Within HSE06 hybrid DFT, MgCu2TiSe4 in I-4, #82 (with the lattice vectors of MgCu2TiS4) is found to have an average nearest-neighbour interatomic distance of 2.325 angstrom and a mean bond length between the Se site and its 4 nearest neighbours of 2.345 angstrom.

Within r2SCAN meta-GGA, BaCdAsF in P4/nmm, #129 (with the lattice vectors of BaCdSbF) is found to have an average nearest-neighbour interatomic distance of 2.785 angstrom and a mean bond length between the As site and its 4 nearest neighbours of 2.845 angstrom.